{"compound": "YSc2Ni2", "space_group": "No. 36", "method": "r²SCAN", "formation energy [eV per atom]": -0.30}
{"compound": "Ti2TcRu", "space_group": "No. 225", "method": "r²SCAN", "plasma frequency [eV]": 6.27, "rms Fermi velocity [×10⁵ m/s]": 5.80, "resistivity times mean free path [×10⁻¹⁶ Ω m²]": 8.33}